compound	symmetry	method	result
Ca2Ir3O8	R-3m	r2SCAN	imaginary part of the interband dielectric function at 3 eV 1.1; imaginary part of the interband dielectric function at 5 eV 2.0
Ba3Pd2Ga3	Cmcm	r2SCAN	imaginary part of the interband dielectric function at 3 eV 7.7; imaginary part of the interband dielectric function at 5 eV 3.4
TiVMo2	P4/mmm	r2SCAN	imaginary part of the interband dielectric function at 0.5 eV 77; imaginary part of the interband dielectric function at 0.75 eV 47; imaginary part of the interband dielectric function at 1 eV 27; imaginary part of the interband dielectric function at 1.25 eV 24; imaginary part of the interband dielectric function at 1.5 eV 25; imaginary part of the interband dielectric function at 2 eV 24
Ca2PdPt3	R-3m	r2SCAN	imaginary part of the interband dielectric function at 3 eV 11; imaginary part of the interband dielectric function at 5 eV 4.8
CuAu6Zn2	P42/mnm	r2SCAN	imaginary part of the interband dielectric function at 0.5 eV 85; imaginary part of the interband dielectric function at 0.75 eV 37; imaginary part of the interband dielectric function at 1 eV 17; imaginary part of the interband dielectric function at 1.25 eV 11; imaginary part of the interband dielectric function at 1.5 eV 7.6; imaginary part of the interband dielectric function at 2 eV 3.8
Cu2PdAl	F-43m	r2SCAN	imaginary part of the interband dielectric function at 3 eV 4.2; imaginary part of the interband dielectric function at 5 eV 6.2
YbCr2Al20	Fd-3m	r2SCAN	imaginary part of the interband dielectric function at 0.5 eV 151; imaginary part of the interband dielectric function at 0.75 eV 121; imaginary part of the interband dielectric function at 1 eV 89; imaginary part of the interband dielectric function at 1.25 eV 58; imaginary part of the interband dielectric function at 1.5 eV 45; imaginary part of the interband dielectric function at 2 eV 33
Ce2RhN3	Immm	r2SCAN	imaginary part of the interband dielectric function at 0.5 eV 15; imaginary part of the interband dielectric function at 0.75 eV 31; imaginary part of the interband dielectric function at 1 eV 21; imaginary part of the interband dielectric function at 1.25 eV 16; imaginary part of the interband dielectric function at 1.5 eV 18; imaginary part of the interband dielectric function at 2 eV 14
MgZn6Ga	Pmm2	r2SCAN	imaginary part of the interband dielectric function at 3 eV 9.9; imaginary part of the interband dielectric function at 5 eV 1.8
Y2Au4Zn5	Fmmm	r2SCAN	imaginary part of the interband dielectric function at 3 eV 10; imaginary part of the interband dielectric function at 5 eV 6.7
Ag4Au3	C2/m	r2SCAN	imaginary part of the interband dielectric function at 3 eV 5.0; imaginary part of the interband dielectric function at 5 eV 4.2
La2AgAu3In4	P-4m2	r2SCAN	imaginary part of the interband dielectric function at 3 eV 11; imaginary part of the interband dielectric function at 5 eV 6.1
ZrTa4Ir5	P4/mmm	r2SCAN	imaginary part of the interband dielectric function at 0.5 eV 61; imaginary part of the interband dielectric function at 0.75 eV 23; imaginary part of the interband dielectric function at 1 eV 8.9; imaginary part of the interband dielectric function at 1.25 eV 6.7; imaginary part of the interband dielectric function at 1.5 eV 7.8; imaginary part of the interband dielectric function at 2 eV 16
Nb6MnSn	Pm-3	r2SCAN	imaginary part of the interband dielectric function at 0.5 eV 95; imaginary part of the interband dielectric function at 0.75 eV 79; imaginary part of the interband dielectric function at 1 eV 69; imaginary part of the interband dielectric function at 1.25 eV 54; imaginary part of the interband dielectric function at 1.5 eV 42; imaginary part of the interband dielectric function at 2 eV 28
Rb5UO5	C2/m	r2SCAN+U	imaginary part of the interband dielectric function at 3 eV 0.25; imaginary part of the interband dielectric function at 5 eV 1.6
Ca2YAg3	Cmmm	r2SCAN	imaginary part of the interband dielectric function at 0.5 eV 85; imaginary part of the interband dielectric function at 0.75 eV 32; imaginary part of the interband dielectric function at 1 eV 13; imaginary part of the interband dielectric function at 1.25 eV 6.0; imaginary part of the interband dielectric function at 1.5 eV 3.9; imaginary part of the interband dielectric function at 2 eV 7.8
AgIn4Ga	I4/mcm	r2SCAN	imaginary part of the interband dielectric function at 0.5 eV 150; imaginary part of the interband dielectric function at 0.75 eV 103; imaginary part of the interband dielectric function at 1 eV 89; imaginary part of the interband dielectric function at 1.25 eV 71; imaginary part of the interband dielectric function at 1.5 eV 47; imaginary part of the interband dielectric function at 2 eV 22
La6Zn7	R-3m	r2SCAN	imaginary part of the interband dielectric function at 0.5 eV 121; imaginary part of the interband dielectric function at 0.75 eV 68; imaginary part of the interband dielectric function at 1 eV 54; imaginary part of the interband dielectric function at 1.25 eV 48; imaginary part of the interband dielectric function at 1.5 eV 41; imaginary part of the interband dielectric function at 2 eV 23
Y2Ga2Ge	C2/m	r2SCAN	imaginary part of the interband dielectric function at 3 eV 14; imaginary part of the interband dielectric function at 5 eV 9.4
PtAg6Au	P4/mmm	r2SCAN	imaginary part of the interband dielectric function at 0.5 eV 155; imaginary part of the interband dielectric function at 0.75 eV 35; imaginary part of the interband dielectric function at 1 eV 14; imaginary part of the interband dielectric function at 1.25 eV 10; imaginary part of the interband dielectric function at 1.5 eV 8.0; imaginary part of the interband dielectric function at 2 eV 7.3
Y2Cu4GaGe3	P-4m2	r2SCAN	imaginary part of the interband dielectric function at 3 eV 13; imaginary part of the interband dielectric function at 5 eV 8.7
LaRhGe2	Immm	r2SCAN	imaginary part of the interband dielectric function at 0.5 eV 45; imaginary part of the interband dielectric function at 0.75 eV 36; imaginary part of the interband dielectric function at 1 eV 28; imaginary part of the interband dielectric function at 1.25 eV 22; imaginary part of the interband dielectric function at 1.5 eV 20; imaginary part of the interband dielectric function at 2 eV 17
LaNiRhP2	P4/nmm	r2SCAN	imaginary part of the interband dielectric function at 0.5 eV 44; imaginary part of the interband dielectric function at 0.75 eV 40; imaginary part of the interband dielectric function at 1 eV 37; imaginary part of the interband dielectric function at 1.25 eV 22; imaginary part of the interband dielectric function at 1.5 eV 18; imaginary part of the interband dielectric function at 2 eV 21
Zr4InC2	R-3m	r2SCAN	imaginary part of the interband dielectric function at 0.5 eV 39; imaginary part of the interband dielectric function at 0.75 eV 36; imaginary part of the interband dielectric function at 1 eV 22; imaginary part of the interband dielectric function at 1.25 eV 18; imaginary part of the interband dielectric function at 1.5 eV 18; imaginary part of the interband dielectric function at 2 eV 18